Calculated properties

NbSi2 on 4H-SiC(0001) / r²SCAN with HSE06 band edges (remark: this method failed its lab check) / n-type SBH 1.68 eV / p-type SBH 1.46 eV
V in contact with Si (111) / r²SCAN with HSE06 band edges / n-type SBH 0.54 eV / p-type SBH 0.58 eV [experiment: V on Si: Schottky barrier for electrons 0.7 eV (n-type)]
Pd (111)/polar orthorhombic hafnia-type HfO₂ (210) stack / r²SCAN+rVV10 with HSE06 band edges / n-type SBH 3.39 eV
P-4m2 AlInP2(100) [zincblende (110)] on Pnma YScO3(001) / r²SCAN+rVV10 / W_sep 2.09 J m-2 / shortest interatomic distance across the interface 1.79 Å / interface dipole potential step ΔV 1.55 eV
NiGa in contact with AlN (0001) / r²SCAN with HSE06 band edges (remark: this method failed its lab check) / n-type SBH 2.74 eV / p-type SBH 2.86 eV
4H-SiC with an a-B₀.₉Nb₀.₁O₁.₆ overlayer / r2SCAN (remark: a learned potential made the glass) / density of the dielectric 1.904 g cm⁻³ / high-frequency dielectric constant of the insulator 2.176
interface of InAsP (P content 37.5%) with InAs on GaSb(110) / HSE06 + SOC / conduction-band offset (InAs minus InAs₀.₆₂₅P₀.₃₇₅) -0.105 eV / valence-band offset (InAs₀.₆₂₅P₀.₃₇₅ minus InAs) -0.098 eV / theoretical Eg(InAs₀.₆₂₅P₀.₃₇₅) 0.456 eV / theoretical Eg(InAs) 0.253 eV
Pt₂Si in contact with Si (111) / r2SCAN / interface energy per unit area 0.50 J m-2
crystalline IrNb–a-Al₂O₃ interface, with 4.5 O/nm² at the interface / r2SCAN (remark: a learned potential made the glass; this method failed its lab check) / WF_eff 4.917 eV
ZnPS₃/WSi₂N₄ van der Waals heterostructure / HSE06 with r²SCAN's spin-orbit shift / theoretical Eg(WSi₂N₄) 2.730 eV / theoretical Eg(ZnPS₃) 3.430 eV
marcasite-type NiSb₂ (110) on orthorhombic PbZrO₃ (100) / r²SCAN+rVV10 (remark: this method failed a lab check: work of separation) / W_sep 0.65 J m-2
stannite Cu₂CdGeTe₄ (110) on monoclinic As₂S₃ (010) / r²SCAN+rVV10 / W_sep 0.38 J m-2 / shortest interatomic distance across the interface 2.23 Å / interface dipole potential step ΔV 0.36 eV
orthorhombic ZrSi (111) on rhombohedral RbSmSe₂ (101̄4) / r²SCAN+rVV10 (remark: this method failed a lab check: work of separation) / W_sep 0.96 J m-2
P213 ZrOS(110) on P63/mmc WS2(0001) / r²SCAN+rVV10 / W_sep 0.27 J m-2 / shortest interatomic distance across the interface 3.12 Å / interface dipole potential step ΔV 0.36 eV
Cd3Pb on amorphous Al2O3 / r2SCAN (remark: a learned potential made the glass; this method failed a lab check: effective work function on HfO₂) / WF_eff 3.937 eV
Cu as an interstitial at the interface of SiO2 on 4H-SiC(0001), 1.74×10¹⁴ per cm² / r2SCAN (remark: an idealized interface; this method failed its lab check) / impurity segregation energy at the interface with respect to the 4H-SiC bulk -3.21 eV